Ge vacancy near the SiO2/Si0.75Ge0.25(001) interface (Si0.75Ge0.25 strained to Si), 2.1 Å into Si0.75Ge0.25 from interface 1, local environment 1 Ge + 3 Si by DFT-r2SCAN (remark: one site in one model; the defect moves or rebonds away from this site; includes a wider rearrangement of the stack; its rebonding leaves an atom further out short of a bond; the same calculation in HSE06 missed its lab check) → thermodynamic charge-state transition energy (0/-1) from the valence band top of Si0.75Ge0.25 0.18 eV